[r²SCAN] chlorine substituting for silicon at the Σ5 (210)[001] symmetric tilt grain boundary in fluorite NiSi2, one solute per 1.30 nm² of boundary area (remark: not checked against measurements): segregation energy from a substitutional site in bulk NiSi2 (negative if bound) (most stable site) = -2.02 eV